DFT results

crystal; space group; theory; result
Rh2Na2GeS6; C2/m; r2SCAN shifted to the HSE06 gap; "refractive index at long wavelengths 2.82; electronic permittivity 7.95; refractive index at 589 nm 3.16; birefringence at long wavelengths 0.517; birefringence at 589 nm 0.730; Abbe number 5.5"
SnNiCuO4; Imma; r2SCAN+U; "energy above hull 102 meV/atom; density 6.36 g/cm³; formation energy with spin-orbit coupling -1.332 eV/atom"
Pt6VNb; P4/mmm; r2SCAN; "absorption of a small sphere in water (400 to 700 nm) 7.1 μm²/μm³; absorption of a small sphere in water (700 to 1350 nm) 3.0 μm²/μm³"
AuCs2H5; I4mm; r2SCAN; calculated least direct gap with spin-orbit coupling 1.69 eV
AlRu5Zr2B2; P4/mbm; r2SCAN; formation energy -0.72 eV per atom
Y8Ge5Se; I-4; r2SCAN; "magnetisation 0.067 T; spin polarisation at Fermi level 74 %"
Sc4CPS2; P2/m; r2SCAN; formation energy -1.73 eV per atom
C10H16N2S2; C2/c; r2SCAN+rVV10 shifted to the HSE06 gap; "onset of direct absorption at 1 per μm 4.06 eV; calculated onset above band gap 0.02 eV; onset of direct absorption at 10 per μm 4.39 eV; direct absorption at 589 nm 0.00 per μm; efficiency of an ideal solar cell 0.5 μm thick by direct absorption 0.0 %"